DFT results

With r²SCAN, we obtain for LaPdPt2 (space group R-3m) a unscreened plasma energy of free electrons of 2.96 eV, a least unscreened plasma energy over polarisations of 2.31 eV, a lowest plasmon of 10.29 eV, a plasmonic quality −ε1/ε2 at 633 nm of 0.13, a sunlight absorbed by an opaque piece of 42 % and a daylight through a 10 nm film of 21 %.

With r²SCAN+rVV10, we obtain for CdAtBr (space group P21/m) a mean electron mass of 0.22 electron masses.

Calculations on Ni3FeS4 (space group P-43m) with r²SCAN yield a bulk modulus of 54 GPa.

Calculations on Sc4Co3Pt (space group Pmmm) with r²SCAN yield a permittivity at 633 nm (ε1) of 5.0 and a permittivity at 633 nm (ε2) of 18.

Calculations on Zn3GaO4 (space group I-42m) with r²SCAN yield a quadrupole coupling size (O) of 1.73 MHz and a highest NQR line (O) of 0.519 MHz.

With r²SCAN shifted to the HSE06 gap, we obtain for Li4Bi2O5 (space group P-1) a refractive index at 589 nm (at 16° from a) of 2.14, a refractive index at 589 nm (at 29° from c) of 2.18 and a refractive index at 589 nm (at 9° from b) of 2.27.

With r²SCAN, we obtain for W3FeB3 (space group Cmcm) a field gradient Vzz (Fe) of -2.35 ×10²¹ V/m² and a field gradient's asymmetry (Fe) of 0.75.

Calculations on YMgGa6 (space group P4/mmm) with r²SCAN yield an interband ε2 (3 eV) of 11 and an interband ε2 (5 eV) of 5.0.

With r²SCAN, we obtain for VCrIrAl (space group F-43m) a nearest neighbours (Cr–Al) of 2.59 Å, a nearest neighbours (V–Cr) of 2.59 Å and a nearest neighbours (V–Ir) of 2.59 Å.

Calculations on Mg(NO3)2·6H2O (space group P21/c) with r²SCAN+rVV10 yield a mean electron mass of 23.00 electron masses.

With r²SCAN+rVV10, we obtain for Y4SnSe2S (space group Imma) a resistivity times mean free path along worst axis of 29.4 ×10⁻¹⁶ Ω m².

With r²SCAN shifted to the HSE06 gap, we obtain for Sr2LaPaO6 (space group P21/c) a refractive index at long wavelengths of 1.90, an electronic permittivity of 3.60, a refractive index at 589 nm of 1.93, a birefringence at long wavelengths of 0.023, a birefringence at 589 nm of 0.024 and a Abbe number of 45.

Calculations on Tl3LaTm2Se6 (space group C2/m) with r²SCAN+rVV10 yield a hole mass (normal to the ab plane) of 0.18 m_e, a hole mass (along b) of 0.48 m_e and a hole mass (along a) of 0.48 m_e.

With r²SCAN+rVV10, we obtain for GdSbAt6 (space group C2) an electrons per atom (filled shells, Sb 5p) of 2.5, a band centre from the valence band top (filled shells, Sb 5p) of -3.43 eV, an electrons per atom (filled shells, At 6p) of 5.2 and a band centre from the valence band top (filled shells, At 6p) of -1.61 eV.

With r²SCAN+U, we obtain for orthorhombic NdCoO3 (space group Pnma) a mean Bader basin volume (Nd) of 15.0 Å³, a mean Bader basin volume (Co) of 7.0 Å³ and a mean Bader basin volume (O) of 10.6 Å³.

With r²SCAN, we obtain for KHg2-type SrAl2 an elastic constant (C44) of 38.1 GPa, an elastic constant (C55) of 49.9 GPa and an elastic constant (C66) of 38.4 GPa.